We ran DFT-r2SCAN on cleavage through a sheet of interstitial H in the (01-12) plane of Al2O3 (space group R-3c) (corundum-type structure, 2.05 H per nm² or 1 per 2 primitive cells of the plane, neutral cell, cut between atomic planes 1.35 Å apart, with O outermost on both sides) and found that its decohesion stress at 0.25 Å opening without atomic relaxation is 36.2 GPa, its decohesion stress at 0.4 Å opening without atomic relaxation is 40.0 GPa, its decohesion stress at 0.45 Å opening without atomic relaxation is 39.8 GPa, its decohesion stress at 0.65 Å opening without atomic relaxation is 35.2 GPa, its decohesion stress at 0.9 Å opening without atomic relaxation is 26.5 GPa and its decohesion stress at 1.4 Å opening without atomic relaxation is 12.7 GPa.

When cleavage along the (001) plane of TaP (space group I4$_{1}$md, no. 109) (NbAs-type structure, cut between atomic planes 1.90 Å apart, with Ta outermost on one side and P on the other) is calculated with DFT-r2SCAN (remark: r2SCAN probably overstates the clean faces' magnetism), the decohesion stress at 1.4 Å opening without atomic relaxation is 19.3 GPa, the decohesion stress at 1.9 Å opening without atomic relaxation is 8.83 GPa, the decohesion stress at 2.6 Å opening without atomic relaxation is 2.98 GPa and the decohesion stress at 3.6 Å opening without atomic relaxation is 0.70 GPa.